Calculated properties

Calculations on MoO2F in P63/m with r²SCAN+U yield a mass density of 3.88 g/cm³ and a ΔE vs. competing phases of 22 meV atom⁻¹. With r²SCAN+U, we obtain for AlB2MoO6 in R-3, #148 a mass density of 4.44 g/cm³ and a ΔE vs. competing phases of -6 meV atom⁻¹. Calculations on Cs2PbSi in I41cd, #110 with DFT (r2SCAN) yield a mass density of 4.76 g/cm³, a ΔE vs. competing phases of 82 meV atom⁻¹ and a cohesive energy Ec of 2.42 eV/atom. With DFT (r2SCAN), we obtain for AuS in Cccm a mass density of 6.47 g/cm³, a ΔE vs. competing phases of 51 meV atom⁻¹ and a cohesive energy Ec of 3.26 eV/atom. With r²SCAN+rVV10, we obtain for Mo3Sb5Te2 in I4/mmm, #139 a mass density of 8.67 g/cm³, a ΔE vs. competing phases of -15 meV atom⁻¹ and a cohesive energy Ec of 3.86 eV/atom. With DFT (r2SCAN), we obtain for As4CdRb2Zn4 in Cmcm, #63 a mass density of 5.53 g/cm³, a ΔE vs. competing phases of 0 meV atom⁻¹ and a cohesive energy Ec of 2.25 eV/atom. Calculations on Ca2In2RbTe8Y3 in C2/m, #12 with DFT (r2SCAN) yield a mass density of 5.05 g/cm³, a ΔE vs. competing phases of 38 meV atom⁻¹ and a cohesive energy Ec of 3.96 eV/atom. With DFT (r2SCAN), we obtain for Al7B18 in P6/mmm, #191 a mass density of 2.87 g/cm³, a ΔE vs. competing phases of 52 meV atom⁻¹, a cohesive energy Ec of 5.47 eV/atom and a Fermi-level density of states of 0.15 per eV per atom. With DFT (r2SCAN), we obtain for Mo3Re3Tc2Zr4 in P4/mmm, #123 a mass density of 11.51 g/cm³, a ΔE vs. competing phases of 92 meV atom⁻¹, a cohesive energy Ec of 6.41 eV/atom and a Fermi-level density of states of 0.70 per eV per atom. With r²SCAN+U, we obtain for MgFeV4O12 in C2/c a mass density of 3.18 g/cm³ and a ΔE vs. competing phases of 18 meV atom⁻¹. With DFT (r2SCAN), we obtain for AgCdLiSe4Sn in I-4, #82 a mass density of 5.08 g/cm³, a ΔE vs. competing phases of 7 meV atom⁻¹ and a cohesive energy Ec of 3.03 eV/atom. Calculations on O2RbSc in P63/mmc, #194 with r²SCAN+rVV10 yield a mass density of 4.67 g/cm³, a ΔE vs. competing phases of -48 meV atom⁻¹ and a cohesive energy Ec of 5.69 eV/atom. Calculations on S7Tm5 in C2/m, #12 with DFT (r2SCAN) yield a mass density of 6.82 g/cm³, a ΔE vs. competing phases of 6 meV atom⁻¹ and a Fermi-level density of states of 0.11 per eV per atom. With r²SCAN+U+rVV10, we obtain for NiO2 in Pbcn, #60 a mass density of 5.72 g/cm³ and a Fermi-level density of states of 0.366 per eV per atom. With DFT (r2SCAN), we obtain for O12VW6 in P1, #1 a mass density of 9.33 g/cm³, a ΔE vs. competing phases of 107 meV atom⁻¹ and a cohesive energy Ec of 6.55 eV/atom. With DFT (PBEsol), we obtain for IrBeB3 in Pmn21 a mass density of 9.48 g/cm³ and a ΔE vs. competing phases of 90 meV atom⁻¹. Calculations on Ba4CdO12Sb3 in Im-3m, #229 with DFT (PBEsol) yield a mass density of 6.96 g/cm³, a ΔE vs. competing phases of 1 meV atom⁻¹ and a Fermi-level density of states of 0.06 per eV per atom. With DFT (r2SCAN), we obtain for Hf2S4Zn in P-4m2, #115 a mass density of 6.50 g/cm³, a ΔE vs. competing phases of 51 meV atom⁻¹, a cohesive energy Ec of 5.21 eV/atom and a Fermi-level density of states of 0.45 per eV per atom. With DFT (r2SCAN), we obtain for Ga5HfLa3O14 in P321, #150 a mass density of 6.30 g/cm³, a ΔE vs. competing phases of 2 meV atom⁻¹ and a cohesive energy Ec of 6.02 eV/atom. With DFT (r2SCAN), we obtain for O4SrYbZn2 in P21/c, #14 a mass density of 7.41 g/cm³, a ΔE vs. competing phases of 124 meV atom⁻¹ and a cohesive energy Ec of 4.60 eV/atom. With DFT (r2SCAN), we obtain for IrSi in P213, #198 a mass density of 13.81 g/cm³, a ΔE vs. competing phases of 131 meV atom⁻¹, a cohesive energy Ec of 6.50 eV/atom and a Fermi-level density of states of 0.07 per eV per atom. As measured, IrSi (Pnma) has a density of 13.065 g/cm³ (X-ray). Calculations on AlNdO3 in R-3c, #167 with r²SCAN+rVV10 yield a mass density of 6.92 g/cm³ and a ΔE vs. competing phases of -107 meV atom⁻¹. As measured, it has a density of 6.89 g/cm³ (perovskite, from unit-cell volume). Calculations on Mg3P16Te3 in Pmn21, #31 with r²SCAN+rVV10 yield a mass density of 2.94 g/cm³, a ΔE vs. competing phases of 53 meV atom⁻¹ and a cohesive energy Ec of 3.40 eV/atom. Calculations on MgNaP7 in P213, #198 with r²SCAN+rVV10 yield a mass density of 2.42 g/cm³ and a cohesive energy Ec of 3.37 eV/atom.